Crystal	Symmetry	System	Method	Result
Hg1 Mg1 Se1 Te1	Pmm2	on the lattice of CdHgSeTe	PET-OMat-S (machine-learned potential)	lowest zone-center optical phonon frequency (negative if imaginary) 29.35 cm^-1
Al1 Au1 Ba1 F6	P312	at 1.5 GPa	HSE06	calculated E_g 3.41 eV